crystal	symmetry	case	method	remark	result
PtAg<sub>3</sub>	Pm-3m, No. 221	(110) surface orientation, in-plane transport direction orthogonal to [001], no grain boundaries, purely diffuse surface scattering	r2SCAN + a Boltzmann size-effect model	not checked against measurements; its bulk resistivity comes from a calculation that missed its lab check	square-wire resistivity at 295 K and 5 nm linewidth 23.3 micro-ohm cm; square-wire resistivity at 295 K and 10 nm linewidth 13.1 micro-ohm cm; square-wire resistivity at 295 K and 20 nm linewidth 7.85 micro-ohm cm
body-centered cubic Mg	-	(111)-oriented single crystal, current direction [10-1], completely diffuse boundary scattering at the surfaces	r2SCAN + a Boltzmann size-effect model	not checked against measurements; the phonons aren't converged; the lattice has imaginary phonons at 295 K in one or more functionals	square-wire resistivity at 295 K and 5 nm linewidth 23.1 micro-ohm cm; square-wire resistivity at 295 K and 10 nm linewidth 14.7 micro-ohm cm; square-wire resistivity at 295 K and 20 nm linewidth 10.4 micro-ohm cm
eta2-CuAl	C2/m	(011) top surface, current in that plane and perpendicular to [01-1], single crystal with fully diffuse surfaces	r2SCAN + a Boltzmann size-effect model	not checked against measurements; its bulk resistivity comes from a calculation that missed its lab check	square-wire resistivity at 295 K and 5 nm linewidth 37.0 micro-ohm cm; square-wire resistivity at 295 K and 10 nm linewidth 21.7 micro-ohm cm; square-wire resistivity at 295 K and 20 nm linewidth 13.8 micro-ohm cm
B2 RuAl	Pm-3m, No. 221	no grain boundaries, completely diffuse surface scattering, orientation average	r2SCAN + a Boltzmann size-effect model	not checked against measurements; its bulk resistivity comes from a calculation that missed its lab check	square-wire resistivity at 295 K and 5 nm linewidth 18.1 micro-ohm cm; square-wire resistivity at 295 K and 10 nm linewidth 12.3 micro-ohm cm; square-wire resistivity at 295 K and 20 nm linewidth 9.34 micro-ohm cm; square-wire resistivity at 295 K and 50 nm linewidth 7.67 micro-ohm cm
Heusler Pd<sub>2</sub>ScAl	Fm-3m, No. 225	(111)-oriented single crystal, current direction [10-1], completely diffuse boundary scattering at the surfaces	r2SCAN + a Boltzmann size-effect model	not checked against measurements; its bulk resistivity comes from a calculation that missed its lab check; the lattice has imaginary phonons at 295 K in one or more functionals	square-wire resistivity at 295 K and 5 nm linewidth 44.7 micro-ohm cm; square-wire resistivity at 295 K and 10 nm linewidth 32.4 micro-ohm cm; square-wire resistivity at 295 K and 20 nm linewidth 26.4 micro-ohm cm
LiAg<sub>2</sub>Ge	Fm-3m, No. 225	no grain boundaries, completely diffuse surface scattering, orientation average	r2SCAN with spin–orbit coupling + a Boltzmann size-effect model	not checked against measurements; its bulk resistivity comes from a calculation that missed its lab check; the phonons aren't converged	square-wire resistivity at 295 K and 5 nm linewidth 36.5 micro-ohm cm; square-wire resistivity at 295 K and 10 nm linewidth 24.8 micro-ohm cm; square-wire resistivity at 295 K and 20 nm linewidth 19.0 micro-ohm cm; square-wire resistivity at 295 K and 50 nm linewidth 15.6 micro-ohm cm
YCu<sub>2</sub>Si<sub>2</sub>	I4/mmm, No. 139	(111)-oriented single crystal, current direction [1-10], completely diffuse boundary scattering at the surfaces	r2SCAN + a Boltzmann size-effect model	not checked against measurements; its bulk resistivity comes from a calculation that missed its lab check	square-wire resistivity at 295 K and 5 nm linewidth 34.5 micro-ohm cm; square-wire resistivity at 295 K and 10 nm linewidth 22.3 micro-ohm cm; square-wire resistivity at 295 K and 20 nm linewidth 16.1 micro-ohm cm
TaPd<sub>2</sub>	Immm, No. 71	(111)-oriented single crystal, current direction [1-10], completely diffuse boundary scattering at the surfaces	r2SCAN + a Boltzmann size-effect model	not checked against measurements; its bulk resistivity comes from a calculation that missed its lab check	square-wire resistivity at 295 K and 5 nm linewidth 27.3 micro-ohm cm; square-wire resistivity at 295 K and 10 nm linewidth 20.1 micro-ohm cm; square-wire resistivity at 295 K and 20 nm linewidth 16.3 micro-ohm cm